DFT results

At the r²SCAN+rVV10 level, La6Bi3TeSe2 in C2/m shows a formation energy from the elements of -1.7 eV atom⁻¹.
At the DFT-r2SCAN level, ScMgGaAl in Pmmm shows a formation energy from the elements of -0.4 eV atom⁻¹.
At the DFT-r2SCAN level, CaAuIn5 in P4/mmm shows a formation energy from the elements of -0.3 eV atom⁻¹.
According to DFT-r2SCAN, HoAgSe2 in P212121 has a formation energy from the elements of -1.4 eV atom⁻¹.
According to DFT-r2SCAN, LaRhAsN in P4/nmm has a formation energy from the elements of -1.1 eV atom⁻¹.
According to r²SCAN+rVV10, Rb2CaPaS4 in P2/m has a formation energy from the elements of -1.9 eV atom⁻¹.
At the DFT-r2SCAN level, CaY2Pd3 in P4/mmm shows a formation energy from the elements of -0.8 eV atom⁻¹.
At the DFT-r2SCAN level, Ru2FeGa in P4/mmm shows a formation energy from the elements of -0.2 eV atom⁻¹.
According to r²SCAN+rVV10, C14H14ClN in P-1 has a formation energy from the elements of -0.1 eV atom⁻¹.
According to DFT-r2SCAN, Na2NiH4 in I4/mmm has a formation energy from the elements of -0.2 eV atom⁻¹.
At the DFT-r2SCAN level, Sc2Cu2In in P4_2/mnm shows a formation energy from the elements of -0.4 eV atom⁻¹.
According to DFT-r2SCAN, MnFe in P-3m1 has a formation energy from the elements of 0.2 eV atom⁻¹.
According to DFT-r2SCAN, Y3Mg3PdGa2 in P-62m has a formation energy from the elements of -0.6 eV atom⁻¹.
At the DFT-r2SCAN level, Ti11Ir4Ga9 in Cmmm shows a formation energy from the elements of -0.6 eV atom⁻¹.
According to DFT-r2SCAN, Ca2MgWO6 in I4/m has a formation energy from the elements of -3.0 eV atom⁻¹.
According to r²SCAN+rVV10, Ba2FeSbSe5 in Pnma has a formation energy from the elements of -1.3 eV atom⁻¹.
At the DFT-r2SCAN level, GdNiGa4 in Cmcm shows a formation energy from the elements of -0.6 eV atom⁻¹.
At the r²SCAN+rVV10 level, Tl3ThNp2Te6 in C2/m shows a formation energy from the elements of -1.0 eV atom⁻¹.
At the DFT-r2SCAN level, Ti4CoIr3 in I4/mmm shows a formation energy from the elements of -0.8 eV atom⁻¹.
According to DFT-r2SCAN, Rb3Ca4F12 in Im-3 has a formation energy from the elements of -3.5 eV atom⁻¹.
At the DFT-r2SCAN level, Hf6Pd7Ga16 in Fm-3m shows a formation energy from the elements of -0.6 eV atom⁻¹.
According to DFT-r2SCAN, Ag5Zn in P-62m has a formation energy from the elements of 0.0 eV atom⁻¹.
At the r²SCAN+U level, Cu2NpIrO8 in Cmmm shows a formation energy from the elements of -1.5 eV atom⁻¹.
At the r²SCAN+rVV10 level, C5H7N3S in P21/c shows a formation energy from the elements of 0.0 eV atom⁻¹.
According to DFT-r2SCAN, TlAgSrF6 in P42nm has a formation energy from the elements of -2.5 eV atom⁻¹.
According to DFT-r2SCAN, YRh2Ir in R-3m has a formation energy from the elements of -0.6 eV atom⁻¹.
According to r²SCAN+U, Mn3ReO6 in P1 has a formation energy from the elements of -1.9 eV atom⁻¹.
According to r²SCAN+rVV10, C4H10I3NOPb in P212121 has a formation energy from the elements of -0.4 eV atom⁻¹.
At the r²SCAN+rVV10 level, RbRhPuS3 in P2_1/m shows a formation energy from the elements of -1.4 eV atom⁻¹.
According to DFT-r2SCAN, Ag3ScF7 in Cm has a formation energy from the elements of -2.3 eV atom⁻¹.
At the DFT-r2SCAN level, Pr3Cu3Sb4 in I-43d shows a formation energy from the elements of -0.9 eV atom⁻¹.
At the r²SCAN+rVV10 level, C11H14OS in P-1 shows a formation energy from the elements of -0.1 eV atom⁻¹.